tetragonal Na₂RaSiO₄ (I4̄2m) by r²SCAN => mass of H₂O taken up from ice in the first step relative to the material's initial mass 2.0 %